Computed values

Crystal, Case, Theory, Remark, Result
a-InZnO (In:Zn = 2:1), "Zn atom (bonded to 4 O; 3.92 Å from the defect) at interstitial H (charge -1; as a hydroxyl; nearest metals Zn at 2.3 Å, Zn at 2.4 Å, Zn at 2.7 Å, In at 2.7 Å and In at 3.0 Å)", LAK on r²SCAN geometries, "such values missed their lab check; a learned potential made the glass; it may ionize in a larger cell; metals trap two of the electrons, and in HSE06 such forms are almost never as stable as charge +1", zinc-67 quadrupolar coupling C_Q -16.0 MHz
a-GaZnO (Ga:Zn = 1:5), "Zn atom (bonded to 4 O at 1.89 to 2.03 Å), quenched, defect-free, sample ID 6", HSE06 on r²SCAN geometries, such values missed their lab check; a learned potential made the glass, zinc-67 quadrupolar coupling C_Q -23.1 MHz
a-InZnO (In:Zn = 1:2), "Zn atom (bonded to 5 O; to 4 O without the defect; 3.40 Å from the defect) at an O vacancy (charge +2; the missing O was bonded to 2 In and 2 Zn; nearest metals In at 2.2 Å, Zn at 2.2 Å, In at 2.3 Å, Zn at 2.8 Å and Zn at 3.4 Å)", HSE06 on r²SCAN geometries, such values missed their lab check; a learned potential made the glass, zinc-67 quadrupolar coupling C_Q 31.6 MHz
amorphous 5:1:6 indium-gallium-zinc oxide, "Zn atom (bonded to 4 O; to 5 O without the defect; 3.71 Å from the defect) at an O vacancy (charge +2; the missing O was bonded to 4 Zn; nearest metals Zn at 2.0 Å, Zn at 2.1 Å, Zn at 2.1 Å, Zn at 2.3 Å and Ga at 3.3 Å)", HSE06 on r²SCAN geometries, "such values missed their lab check; a learned potential made the glass; the sign means little, as η is near 1", zinc-67 quadrupolar coupling C_Q 16.1 MHz
amorphous In-Zn oxide (In:Zn = 1:5), "Zn atom (neighbours O at 1.87, 1.92, 2.11 and 2.17 Å; nearest metal Zn at 3.07 Å; 2.75 Å from the defect) at interstitial H (charge +1; as a hydroxyl; nearest metals Zn at 2.3 Å, Zn at 2.4 Å, Zn at 2.8 Å, Zn at 2.8 Å and Zn at 2.8 Å)", r2SCAN, "such values missed their lab check; a learned potential made the glass; the sign means little, as η is near 1", zinc-67 quadrupolar coupling C_Q -40.6 MHz; EFG tensor asymmetry 0.93
amorphous Ga-Zn oxide (Ga:Zn = 2:1), "Zn atom (bonded to 4 O; 3.99 Å from the defect) at interstitial H (charge +1; as a hydroxyl; nearest metals Ga at 2.3 Å, Zn at 2.4 Å, Ga at 2.5 Å, Ga at 2.5 Å and Zn at 2.6 Å)", LAK on r²SCAN geometries, such values missed their lab check; a learned potential made the glass, zinc-67 quadrupolar coupling C_Q -24.8 MHz
amorphous 1:3:6 indium-gallium-zinc oxide, "Zn atom (bonded to 4 O; 3.42 Å from the defect) (the higher in coupling of 2 such) at an O vacancy with one H 2.5 Å away (charge -1; as H on metal; the missing O was bonded to 1 Ga and 2 Zn; the metals nearest to the vacant site are Zn at 1.3 Å, Ga at 1.7 Å, Ga at 2.8 Å, Zn at 2.9 Å and Zn at 3.4 Å)", HSE06 on r²SCAN geometries, "such values missed their lab check; a learned potential made the glass; metals trap two of the electrons, and in HSE06 such forms are almost never as stable as charge +1", zinc-67 quadrupolar coupling C_Q 21.4 MHz
amorphous 2:1:3 indium-gallium-zinc oxide, "Zn atom (bonded to 4 O; 2.49 Å from the defect) at interstitial H (charge -1; as a hydroxyl; nearest metals Zn at 2.5 Å, In at 2.5 Å, Zn at 2.5 Å, Zn at 2.6 Å and In at 2.7 Å)", r2SCAN, "such values missed their lab check; a learned potential made the glass; it may ionize in a larger cell; metals trap two of the electrons, and in HSE06 such forms are almost never as stable as charge +1", zinc-67 quadrupolar coupling C_Q 23.2 MHz; EFG tensor asymmetry 0.84